Simulation summary

CoFePt2 in I-4m2 / PBEsol (remark: not the ground state) / C$_{12}$ 208.1 GPa / C$_{13}$ 226.2 GPa / C$_{33}$ 326.4 GPa / C$_{44}$ 126.2 GPa / maximum atom-resolved spin moment 2.917 Bohr magnetons / Hill-averaged Poisson ratio 0.344
NbMoSeTe3 in P3m1, +3% biaxial strain in the (0001) plane / rVV10 (remark: doubtful: two programs disagree under rVV10) / net magnetic moment μ 0.10 μ_B/atom
BiNa$_3$S$_4$ in I$\bar{4}$3m, #217, at the lattice parameters of Na$_3$SbS$_4$ / M05-2X / calculated band gap 4.44 eV
Al$_2$B$_2$Co$_3$ in Cmmm, #65 / PBEsol / Debye temperature from elastic wave velocities 621.1 K
CuSc$_3$Si$_2$Zn$_3$ in P$\bar{6}$2m, #189 / r2SCAN / phonon-limited in-plane resistivity ρ$_{ab}$ at room temperature 32.41 μΩ-cm / phonon contribution to the c-axis resistivity at room temperature 17.68 μΩ-cm / electron-phonon interaction constant lambda 0.153 / electron MFP at room temperature 12.56 nm
AgAuGa$_4$In$_2$La$_2$ in C2, #5 / PBEsol / volume 21.6 Å3/atom
ScY2P in R-3m / PBEsol / bulk modulus K 49 GPa
ZnRh2 in Fd-3m, on the lattice of MgRh2 / WC (remark: doubtful) / net magnetic moment μ 0.00 μ_B/atom
PbSe$_2$Te$_3$Zn$_4$ in R3m, #160 / TASK / harmonic average of the effective mass of holes over crystal directions 0.363 m0
BaCaSi in Pnma, #62 / PBEsol / bulk modulus K 34 GPa
K6B2As3P in P1 / MACE-MPA-0 (machine-learned potential) / heat of formation -0.37 eV per atom
IrLiNbTl in F$\bar{4}$3m, #216 / PBEsol (remark: doubtful) / static k value 40.5
Ni2In3 in P-3m1, +1.6% uniaxial strain along [11-20] / PBEsol / calculated band gap 0.00 eV
BrClFr$_2$I$_4$K$_4$ in Cm, #8 / rSCAN (remark: doubtful: it includes the strain energy of another functional's geometry) / heat of formation -1.85 eV per atom
Ti2Pd2GeSi in R3m, +1.2% biaxial strain in the (0001) plane / PBEsol (remark: doubtful) / ε$_∞$ (isotropic average) 21.38 / static refractive index n(0) averaged over directions 4.623
Sr4GeSeI2 in P2/m / PET-OMat-S (machine-learned potential) / Hill shear modulus 12.74 GPa / Hill-averaged Young's modulus 32.13 GPa / Hill-averaged Poisson ratio 0.260 / longitudinal sound velocity v$_l$ (polycrystalline) 3.064 km s⁻¹ / aggregate shear-wave velocity V$_S$ 1.744 km s⁻¹ / Debye temperature from elastic wave velocities 172.5 K
LaCuN in P4/nmm / PBEsol / density of states within about 0.2 eV of the Fermi energy 0.358 states/eV per atom / directionally averaged bare plasma frequency 3.874 eV / basal-plane Drude plasma energy ħω_p 2.853 eV / c-axis unscreened plasma energy 5.362 eV / (ρλ)_avg over directions 17.86 10⁻¹⁶ Ω m² / ρλ figure of merit for basal-plane transport 35.45 10⁻¹⁶ Ω m²
β-O$_5$V$_2$ / r2SCAN+D3(BJ) / nearest-neighbor distance averaged over V atoms 1.592 Å
CdI2-type S$_2$Si, uniaxial strain ε = +0.75% along [11$\bar{2}$0] / HSE06+D3(BJ) / calculated E$_g$^dir 2.884 eV / strain energy per atom 0.621 meV/atom / longitudinal stress in uniaxial tension (+) or compression (−) 1.610 GPa
GeSi$_7$Sn$_2$ in R3m, #160 / HISS / calculated band gap 0.82 eV
HI$_6$Os in C2/m, #12, P = 2 GPa / optB88-vdW / calculated band gap 0.00 eV
CaGeZn$_3$ in P4mm, #99 / r2SCAN / density of states within about 0.2 eV of the Fermi energy 0.224 states/eV per atom / directionally averaged bare plasma frequency 5.420 eV / basal-plane Drude plasma energy ħω_p 5.538 eV / c-axis unscreened plasma energy 5.177 eV / (ρλ)_avg over directions 16.55 10⁻¹⁶ Ω m² / ρλ figure of merit for basal-plane transport 15.29 10⁻¹⁶ Ω m²
Y2AlInO6 in Cm, -1% biaxial strain in the (100) plane / PBEsol / strain energy per atom 2.184 meV/atom / mean in-plane stress σ$_∥$ (positive = tensile) -2.784 GPa
ClPSe in P3m1, #156 / HSE06+D3 / volume 22.1 Å3/atom
Ir$_8$Mn in I4/mmm, #139 / HSEsol / calculated band gap 0.00 eV
B$_4$InN$_5$ in Imm2, #44 / PBEsol / lowest optical phonon frequency at Γ (imaginary shown as negative) 158.6 1/cm / ε$_∞$ (isotropic average) 5.674 / mean κ$_{lat}$ (T = 300 K) 73.59 W m⁻¹ K⁻¹ / orientation-averaged phonon thermal conductivity at room temperature for isotopically pure material 78.74 W m⁻¹ K⁻¹ / static refractive index n(0) averaged over directions 2.382
CuS in P6$_3$mc, #186 / HISS+SOC / calculated band gap 0.00 eV
Pb$_2$S$_3$SeSn$_2$ in Cm, #8 / r2SCAN / mean S–neighbor distance (6 nearest neighbors) 2.985 Å
MgRh$_3$Ti$_2$ in P4/mmm, #123 / r2SCAN / lattice parameter a 3.104 Å / lattice constant c 9.220 Å / theoretical density 8.014 g/cm3 / average nearest-neighbor distance 2.639 Å
AuCuIn$_2$O$_4$ in P$\bar{6}$m2, #187 / TASK / effective mass of electrons 0.46 m0
Zr2AuAg in P4mm / PBEsol / Debye temperature from elastic wave velocities 294.4 K
chalcopyrite ZnGeP2 in I-42d, -1% biaxial strain in the (110) plane / PBEsol (remark: doubtful) / static k value 13.6 [lab value: unstrained ZnGeP2 (chalcopyrite, I-42d): static permittivity 11.48]